Computed values

Within PBEsol, a neutral Na antisite on the Bi site (11-fold site) in trigonal ordered Cs0.5Na2.5Bi (P3m1, trigonal) (32-atom cell, from the pure elements) (remark: doubtful) is found to have a defect formation energy of 2.00 eV.
Within PBEsol, orthorhombic Ca3Ga2Ge2 (Immm, orthorhombic) is found to have an E_form of -0.64 eV per atom.
A (100) slab of tetragonal RhCo2Pt (I-4m2, tetragonal) (5.5 Å film) was studied in optB88-vdW, where its net magnetic moment μ equals 1.20 μB/atom.
Within LDA, cubic TaMnRuGa (F-43m, cubic) is found to have a DOS near E_F (about ±0.2 eV) of 0.946 states/eV per atom, a mean Fermi speed of 2.107 10⁵ m/s, a near-E_F spin polarization of -61.35 % and a largest atomic spin magnetic moment of 0.717 μ_B.
A (10-10) slab of rhombohedral LaPt4Zn2Al (R-3m, rhombohedral) (6.2 Å film) was studied in vdW-DF3-opt2, where its WF equals 4.33 eV.
Within HSE06, monoclinic SnGe6Se3Te4 (Cm, monoclinic) is found to have a calculated largest energy gap near the Fermi level of 0.716 eV and a calculated energy of the lowest unoccupied state relative to the highest occupied state of 0.716 eV.
Within PBEsol+DMFT, Ti5Mn4Fe (P4/mmm) is found to have a maximum long-time d-shell magnetic moment in the paramagnetic phase of 0.683 μ_B, a largest instantaneous d-shell magnetic moment of 2.092 μ_B and a quasiparticle mass enhancement of 1.583.
A (111) slab of fcc nickel (14.0 Å film) was studied in PBEsol, where its E_surf equals 2.26 J m⁻². Experimentally, Ni (Fm-3m) has a mean surface energy of 2.3 J/m².
A 2D slab of monoclinic ordered In0.25Ga0.75Se (P2/m, monoclinic) (1 layer) was studied in HSE06+D3, where its energy of cleavage equals 0.19 J m⁻².
Within HSE06, P substituting for As (site 2 of 2) in a sheet of As2S2Se (1 in 8) (remark: doubtful) is found to have an electron affinity (EA) of 3.28 eV.
Within r2SCAN+SOC, tetragonal Pd4Au4Ag (I4/mmm, tetragonal) is found to have a DOS near E_F (about ±0.2 eV) of 0.526 states/eV per atom.
Within HSE06, P substituting for Te (site 1 of 3) in Ta2Mo2Se5Te3 (P3m1) (1 in 9) (remark: doubtful: it includes the strain energy of another functional's geometry) is found to have a substitution energy E_sub of 0.54 eV.